Computed values

## Si, Bi–Zn complex (Bi_{Si}–Zn_{Si}), charge 0, spin 1/2, about Cs symmetry, nucleus: Si with 4 Si at 2.35 to 2.36 Å, 3.76 Å from the atom with the most spin
r2SCAN on HSE06 geometries results
remark: probably depends on the cell's size
atomic spin population (Voronoi partitioning): 0.029 electrons

## AlN, Ge–O complex (Ge_{Al}–O_{N}), charge -1, spin 1/2, about C1 symmetry, nucleus: Al with 4 N at 1.87 to 1.90 Å, 5.04 Å from the atom with the most spin
r2SCAN on HSE06 geometries results
remark: this charge is never the stable one; the isotropic part lacks core polarization
isotropic hyperfine parameter a for ²⁷Al: 18.1 MHz
axial part b of the aluminum-27 hyperfine interaction (A∥ = A_iso + 2b): 1.13 MHz

## the reaction CH3CH2OH* → CH3CH2O* + H* on Mo(110) precovered with 2.3 (Cp) per nm², 1.75 nm² cell
harmonic transition-state theory on RPBE//rev-vdW-DF2 results
remark: the reactant is unbound in this method, so this means little
log10 of the rate constant of the forward reaction in s⁻¹ at 200 °C: 11.3
log10 of the rate constant of the forward reaction in s⁻¹ at 300 °C: 11.6
log10 of the rate constant of the forward reaction in s⁻¹ at 400 °C: 11.9

## hexagonal Co in #194, under uniaxial tension along [101̄0], all other stress components relaxed
r2SCAN results
remark: not checked against measurements; this functional wrongly puts hcp cobalt above fcc, which may make its peak early; in PBEsol an instability sets in before the peak
engineering tensile strain at peak stress: 22.5 %

## fcc Cu with Ni at its Σ7 (111) twist grain boundary, sitting substitutionally on Cu positions, solute excess counted as 2.58 solute atoms per nm²
PBEsol + Landauer transport results
remark: the same calculation in r2SCAN missed its lab check on pure metals' clean boundaries; the solute hardly binds there; the solute's site lies off the boundary plane; the solute changed the boundary's structure; may not be converged
segregation-induced change in GB specific resistance: 0.052 fΩ m²
resistance–area product (RA): 0.158 fΩ m²
⟨R⟩, average electron reflection probability: 15.0 %
Landauer conductance per unit area: 0.9473 ×10¹⁵ S/m²

## the product complex of the gas-phase ligand exchange Rh(hfac)(CO)2 + BH3 → RhH(CO)2 + BH2OC(CF3)(CHC(CF3)(O)), singlet; hfac: hexafluoroacetylacetonate
PBE0-D3(BJ)//ωB97X-D3(BJ) results
remark: not checked against measurements
H_rel (298 K, separated reactants as zero): -85.3 kJ mol⁻¹

## Ta in Im-3m, randomly placed Zn atoms on Ta sites, 12.0 per 100 lattice sites
LDA on PBEsol geometries results
N(E_F): 1.0 states/(eV atom)

## C in Fd-3m, Ru on C's site, charge +1, 1 unpaired electron, no free-carrier scattering, 1e20 defects/cm³
r2SCAN + T-matrix and Boltzmann transport results
remark: this method missed its lab check on dopants that give free carriers; leaves out scattering by the defect's spin or reorientation; rough, as its electronic state depends on the k-points; sensitive to a small gap between the defect's levels
average rate of phonon scattering by defects at 4 THz from bond-stiffness changes alone: 0.63 ns⁻¹
average rate of phonon scattering by defects at 6 THz from bond-stiffness changes alone: 3.7 ns⁻¹
average rate of phonon scattering by defects at 8 THz from bond-stiffness changes alone: 16 ns⁻¹
average rate of phonon scattering by defects at 12 THz from bond-stiffness changes alone: 220 ns⁻¹
average rate of phonon scattering by defects at 16 THz from bond-stiffness changes alone: 170 ns⁻¹
average rate of phonon scattering by defects at 24 THz from bond-stiffness changes alone: 110 ns⁻¹

## amorphous multicomponent oxide with In, Ga and Zn cations in a mole ratio of 10:1:1, In atom (bonded to 5 O; 3.95 Å from the defect) at an O vacancy (charge +2; the missing O was bonded to 3 In and 1 Zn; nearest metals In at 2.0 Å, Zn at 2.2 Å, In at 2.2 Å, In at 2.9 Å and Zn at 3.1 Å)
HSE06 on r2SCAN geometries results
remark: such values missed their lab check, which had only other elements; a learned potential made the glass; includes a lasting rearrangement of the glass
¹¹⁵In quadrupolar coupling constant C_Q: -354 MHz

## SiO₂ on a Si(110) substrate, Si dangling bond (backed by three Si, a centre of the Pb family) with added F near the interface, 0.9 Å on the silicon side of interface no. 2
r2SCAN results
remark: one site in one model; the site was built around H, so may be tight; a lower structure may be missing; not checked against measurements
E_bind of F (isolated-atom reference, positive = stable against loss of the atom), same charge 0 with and without the atom: 5.48 eV
fluorine binding energy referenced to the free atom for a Fermi level at the silicon valence band edge (positive when bound): 5.48 eV
energy gained on binding a free fluorine atom when the Fermi level lies at silicon mid-gap: 5.48 eV
energy gained on binding a free fluorine atom when the Fermi level lies at the conduction band minimum of silicon: 5.48 eV

## one additional Cl atom incorporated in an amorphous Ta₇₅Si₂₅ matrix, in one cell, at the highest saddle of the easiest endless path, with nearby atoms Ta 2.31, Si 2.52, Ta 2.54, Ta 2.68, Ta 2.71 Å away, without zero-point energy
RPBE on rescaled r2SCAN geometries results
remark: not checked against measurements; a most stable site has a host atom moved to another place, and a lower one may have been missed; for H in metallic glasses such barriers are mostly above the measured ones; a learned potential made the glass
diffusion barrier: 2.05 eV

## substitutional As on the Al site near the interface of Al₂O₃ on cation-terminated In₀.₅Ga₀.₅As(001), 3.2 Å into the amorphous Al2O3 from interface 1, the upper cation-terminated (001) face of In0.5Ga0.5As against Al2O3, at a site bonded to 4 O
HSE06 results
remark: one site in one model; one charge is only metastable; this method missed its lab check; includes rebonding
ΔQ between the relaxed geometries of charge states +2 and +1: 11.1 amu^½ Å

## SnS-type SnSiSeTe monolayer in which Si and Te sit on the upper side and Sn and Se on the lower side, polar shift rotated to zigzag, polar-phase lattice parameters
PBEsol results
remark: not checked against measurements; the gap closes, so it's sensitive to the k-mesh
ΔE vs. the polar structure: 8.97 meV per 4-atom cell

## hydroxylated monoclinic HfO2(-111), with 2.3 terminal OH and 2.3 bridging OH per nm², ordered monolayer of the silanetriol C8H20O3Si (O-H* + R-Si(OH)3 → O-Si(OH)2R* + H2O, R = octyl), 2.29 molecules per nm², 1 per cell
rev-vdW-DF2 results
remark: not checked against measurements; the silanes aren't cross-linked; protons moved, so the layer isn't quite the equation's product; includes a rearrangement of the surface
reaction energy per molecule relative to the uncoated surface and gas-phase molecules (negative = favorable): -2.12 eV
areal reaction energy ΔE/A (uncoated surface and gas as reference, ΔE < 0 favorable): -4.9 eV/nm²

## orthorhombic Sb₂Se₃ in #62, O at the Se position (O_{Se}), at the 4c position, 3 × Sb at ⟨d⟩ = 2.76 Å
HSE06 results
remark: a lower state may be missing
only thermodynamically stable charge state: 0.00 e

## monoclinic (P21/c) Hf0.5Zr0.5O2 with Ga on 3.12% of the cation sites and F on 1.56% of the anion sites, stress-free, one quasi-random Zr16Hf15GaO63F cell
r2SCAN+rVV10 results
density: 7.840 g/cm3
effective polar phonon frequency: 347 cm-1

## F-43m phase of GaP with Te-for-P substitution at 6.25% of the P positions (doping level 1.5×10²¹ cm⁻³), neutral dopants arranged periodically, fixed undoped r2SCAN cell, without spin-orbit interaction
LAK on r2SCAN geometries results
remark: not checked against measurements
L-valley energy relative to the conduction band minimum in the undoped host: 0.234 eV
conduction valley shift (E_L − E_c)_doped − (E_L − E_c)_undoped: 0.072 eV
energy separation of the Γ valley from the lowest conduction band minimum in the undoped crystal: 0.657 eV
Δ(E_Γ − E_c) of the Γ conduction valley on doping: 0.159 eV

## W diffusion along the Σ7 (0001) twist grain boundary in hcp Ru
PBEsol results
remark: the same calculation in r2SCAN missed its lab check
[31̄2̄0] diffusion activation energy, migration plus any defect formation: 3.73 eV
[1̄54̄0] diffusion activation energy, migration plus any defect formation: 3.73 eV
activation energy difference relative to bulk diffusion, along the easiest direction: -1.83 eV
activation energy in the easiest direction minus the bulk value, plus the segregation energy: -1.97 eV

## CoSi2 in Fm-3m, cleavage through a sheet of W on Co sites in the (111) plane, fluorite-type structure, 2.05 W per nm² or 1 per 4 primitive cells of the plane, neutral cell, cut between atomic planes 1.53 Å apart, with Si outermost on both sides
r2SCAN results
remark: not checked against measurements
relaxed ΔW_sep per W atom (bulk-to-surface E_seg, negative if embrittling): -0.90 eV
relaxed (W_sep − W_sep,pure)/W_sep,pure: -8.8 %
ideal work of separation to form two relaxed surfaces: 3.06 J/m2

## Mo2C in Pbcn, Zn migration by the vacancy mechanism, on Mo's site, paired with a vacancy of Mo, axes a < c < b, rich limits set by the pure elements or spontaneous vacancies, ignoring other compounds
RPBE on r2SCAN geometries results
remark: the same calculation in r2SCAN missed its lab check; diffusion in real samples may be far faster
Mo-rich activation energy for diffusion via equilibrium vacancies: 4.99 eV
C-rich activation energy for diffusion via equilibrium vacancies: 4.71 eV

## a-In-Ga-O (cation ratio In:Ga = 3:1), O atom (bonded to 4 In at 2.10 to 2.23 Å), quenched, defect-free, sample ID 8
r2SCAN with semicore states results
remark: such values missed their lab check; a learned potential made the glass
electric quadrupole coupling constant C_Q of the O-17 nucleus: -2.61 MHz

## the reaction Al(C2H5)(dmap)* → Al(C2H5)* + dmap* on Al-terminated Ni2Al3(10-11), dmap: 1-dimethylamino-2-propoxide
harmonic transition-state theory on RPBE//rev-vdW-DF2 results
remark: DFT didn't follow the whole path
log10 of the rate constant of the forward reaction in s⁻¹ at 200 °C: 4.5
log10 of the rate constant of the forward reaction in s⁻¹ at 300 °C: 6.0
log10 of the rate constant of the forward reaction in s⁻¹ at 400 °C: 7.0
log10 of the reverse reaction rate per site in s⁻¹ at unit coverages and 300 °C: 3.2

## ZnO, Mn at the Zn position (Mn_{Zn}), 1×10^20 uncharged defects per cm³, each with 5 unpaired electrons, mean over directions
PBEsol (partly with r2SCAN force constants) + T-matrix and Boltzmann transport results
remark: the same calculation in r2SCAN missed its lab check; leaves out scattering by the defect's spin or reorientation
200 K lattice thermal conductivity: 68.5 W/mK
400 K lattice thermal conductivity: 29.7 W/mK
600 K lattice thermal conductivity: 17.9 W/mK

## one lead atom on an unsupported, defect-free monolayer of 1H-MoSe₂
rev-vdW-DF2 on r2SCAN+rVV10 geometries results
remark: the same calculation in r2SCAN+rVV10 missed its lab check
E_sheet + E_free atom − E_sheet+atom at the most stable site: 1.08 eV
transition-state energy relative to the isolated atom, for passage through the sheet: 4.30 eV

## β-Ga2O3 in C2/m, Be on Ga's site next to a vacancy of O, charge 0, spin 1/2, on the Ga site with 4 O at a mean 1.84 Å and the O site with 3 Ga at a mean 1.91 Å, about Cs symmetry, nucleus: Ga with 4 O at 1.83 to 1.88 Å, 3.42 Å from the atom with the most spin
r2SCAN on HSE06 geometries results
remark: this charge is never the stable one
nuclear quadrupole coupling constant (NQCC) of gallium-69: 16.6 MHz
atomic spin population (Voronoi partitioning): 0.015 electrons

## amorphous TiSi₂O₆ network, reaction Si-O + NH3 → Si-NH2 + H-O of one molecule with one Si-O bond, for cleavage of one 1.61 Å bond chosen for its low final-state energy, with attack on Si bound to 4 O and the leaving O bridging 1 Si and 1 Ti at 159°
PBE0-D3(BJ) on r2SCAN+rVV10 geometries results
remark: a learned potential made the glass
computed Γ-point band gap of the cell before the molecule is introduced: 5.79 eV
computed supercell band gap at Γ with the unreacted molecule nearby: 5.70 eV
computed zone-centre energy gap of the cell at the product geometry: 5.81 eV

## amorphous In-Ga-Zn oxide (In:Ga:Zn = 2:3:1), O atom (neighbours Ga at 1.86 Å (which has 5 O), Ga at 1.92 Å (3 O), In at 2.21 Å (6 O); 2.36 Å from the defect) at an O vacancy with one H 2.9 Å away (charge -1; as H on metal; the missing O was bonded to 1 In and 2 Ga; the metals nearest to the vacant site are Ga at 1.4 Å, Ga at 1.6 Å, In at 2.2 Å, Ga at 2.8 Å and Ga at 3.5 Å)
LAK ΔSCF on r2SCAN geometries results
remark: not checked against measurements; a learned potential made the glass; metals trap two of the electrons, and in HSE06 such forms are almost never as stable as charge +1; without the cell's charged background, about 0.2 eV higher per unit of positive charge
O 1s core-level shift (CLS) from the mean O binding energy in the pristine film: -0.70 eV

## gaseous Ir(hfac)(CO), name: carbonyl(hexafluoroacetylacetonato)iridium
binary-encounter-Bethe (BEB) theory on G0W0 levels//ωB97X-D3(BJ) results
remark: not checked against measurements
total EI cross section (70 eV): 26.8 Å²
total EI cross section (100 eV): 27.7 Å²
total EI cross section (200 eV): 24.2 Å²
total EI cross section (500 eV): 15.4 Å²
total EI cross section (1000 eV): 9.65 Å²

## MgO, vanadium at the Mg position, charge +2, spin 1/2, about D4h symmetry, nucleus: V with 6 O at 1.90 to 1.99 Å, part of the defect and with the most spin
DD-PBE0 on HSE06 geometries results
remark: not checked against measurements
vanadium-51 quadrupolar coupling C_Q: -6.76 MHz

## gaseous Rh(acac)(chd), name: (acetylacetonato)(1,3-cyclohexadiene)rhodium
G0W0@ωB97X-D3(BJ)//ωB97X-D3(BJ) results
remark: not checked against measurements
IE of occupied level 1, numbered from the top with degenerate levels merged: 7.5 eV
IE of occupied level 2, numbered from the top with degenerate levels merged: 8.0 eV
IE of occupied level 3, numbered from the top with degenerate levels merged: 8.0 eV
IE of occupied level 4, numbered from the top with degenerate levels merged: 8.0 eV
IE of occupied level 5, numbered from the top with degenerate levels merged: 8.8 eV
IE of occupied level 6, numbered from the top with degenerate levels merged: 8.9 eV

## NHNH on the (100) surface of rhodium
detailed balance with unit sticking on r2SCAN+rVV10//rev-vdW-DF2 results
remark: the same calculation in rev-vdW-DF2 missed its lab check on binding energies
lg(k_des/s⁻¹) at T = 200 °C: -18.3
lg(k_des/s⁻¹) at T = 300 °C: -12.0
lg(k_des/s⁻¹) at T = 400 °C: -7.7

## interstitial O atom near the interface of a HfSiO₄ layer on Si(001), 7.1 Å into the amorphous HfSiO4 from interface 2, the lower (001) face of Si against HfSiO4, bonded to 1 Hf + 1 O at charge 0, bonded to 1 Hf + 1 Si at charge -2
r2SCAN results
remark: one site in one model; shallow levels aren't counted
stable charge state throughout the Si band gap: -2 e